* Ga-Zn-O in the amorphous phase (Ga:Zn at. ratio 5:1), Ga atom (bonded to 5 O at 1.87 to 2.05 Å), defect-free, quenched sample 3: LAK on r2SCAN geometries (remark: such values missed their lab check; a learned potential made the glass) quadrupole coupling C_Q of ⁷¹Ga 22.8 MHz